We ran optB88-vdW//r2SCAN+rVV10 on trimethylgallium adsorbed on a full inhibitor layer of butanethiol (bound by BuSH → C4H9S* + ½ H2; 5.6 per nm²) on bare TiN(100) (1.78 nm² cell) (remark: not checked against measurements; its electronic state is in doubt; the reference layer relaxed to a lower form) and found that its energy change on adsorption of the intact molecule (negative if bound) is -0.47 eV.
We ran rev-vdW-DF2//r2SCAN+rVV10 on MoF6 adsorbed on m-HfO2(-111) with surface hydroxyls present as bridging OH (2.3 nm⁻²) and terminal OH (2.3 nm⁻²) (1.31 nm² supercell) (remark: not checked against measurements; includes a rearrangement of the surface; the adsorbed molecule has a nearly broken bond; the reference surface relaxed to a lower form) and found that its energy change on adsorption of the intact molecule (negative if bound) is -2.01 eV.
We ran optB88-vdW//r2SCAN+rVV10 on tricarbonyl(trimethylenemethane)ruthenium adsorbed on a full inhibitor layer of imidazole (bound by imidazole → C3H3N2* + ½ H2; 4.4 per nm²), less one molecule per cell, on bare Ru(0001) slab (1.57 nm² supercell) (remark: not checked against measurements) and found that its energy change on adsorption of the intact molecule (negative if bound) is -0.88 eV.
When dicarbonyl(cyclopentadienyl)(ethyl)ruthenium adsorbed on a full inhibitor layer of bis(dimethylamino)dimethylsilane (bound by SiMe2(NMe2)2 + H* → SiC4H12N* + C2H7N; 2.1 per nm²) on a-SiO2 with a surface OH coverage of 4.1 per nm² (1.45 nm² supercell) is calculated with ωB97M-V//r2SCAN+rVV10 (remark: not checked against measurements; one patch of a glass that a learned potential made; the slab has a lower form), the energy change on adsorption of the intact molecule (negative if bound) is -0.83 eV.
We ran r2SCAN+rVV10 on HfCl4 adsorbed on a full inhibitor layer of butylsilane (bound by SiH3(nBu) → SiC4H11* + ½ H2; 4.7 per nm²) on bare W(110) (1.48 nm² cell) (remark: not checked against measurements) and found that its energy change on adsorption of the intact molecule (negative if bound) is -0.36 eV.
We ran r2SCAN+rVV10 on Si(NCO)4 adsorbed on a full inhibitor layer of butanethiol (bound by BuSH → C4H9S* + ½ H2; 6.1 per nm²), less one molecule per cell, on bare Cu(111) (1.48 nm² cell) (remark: not checked against measurements) and found that its energy change on adsorption of the intact molecule (negative if bound) is -0.76 eV.